Calculated properties

[DFT-r2SCAN] Sn3Pd2RhYLa2, (010) film, t_film ≈ 13 Å, surface ∥ parent {10-10}_hex: average DOS within approximately ±0.2 eV of the Fermi level = 0.494 states/eV per atom
[r²SCAN+D3(BJ)+SOC] BiKSTe [R3m], (11-20) face, 6.4 Å thick (remark: doubtful: it includes the strain energy of another functional's geometry): surface energy σ = 0.51 J/m²
[DFT-r2SCAN] Rh4TiMg3 [R-3m], (11-20) face, 4.3 Å thick: calculated energy band gap = 0.00 eV
[rVV10] Mo3ReS4Se4 [Imm2], neutral Re-on-Se antisite (next to 3 Mo), 24-atom cell, from the pure elements: formation energy = 5.58 eV
[DFT-r2SCAN] manganese dioxide [Pnnm], neutral manganese vacancy (V_Mn), 24-site supercell, μ_O at the O-rich limit (remark: doubtful: it includes the strain energy of another functional's geometry): formation energy = 4.57 eV
[DFT (LDA)] CuCoAl [P-62m]: total magnetic moment per atom = 0.17 μB/atom
[DFT-r2SCAN] Ba10As3P3 [Amm2] (remark: doubtful: the cell and its end members may not have kept one structure): energy of mixing ΔE_mix (reference states: Ba5As3 and Ba5P3, both in space group P63/mcm) = 2.277 meV per atom
[r²SCAN+SOC] β-WB [Cmcm]: average DOS within approximately ±0.4 eV of the Fermi level = 0.364 states/eV per atom
[DFT-PBEsol] CdPb2STe2 [P-3m1], (11-20) face, 10.8 Å thick: surface energy σ = 0.35 J/m²
[DFT-HSE06] HgSrO2, (11-20) film, around 12 Å in thickness: calculated Eg (direct) = 3.844 eV
[SevenNet-l3i5 (machine-learned potential)] Sn2Ag5Au5 [C2/m], indium incorporated on the tin sublattice (In_Sn), 1 out of 6: substitution energy = -0.29 eV
[vdW-DF-C09] Zn6AuCuIr4 [C2/m]: enthalpy of formation = -0.19 eV per atom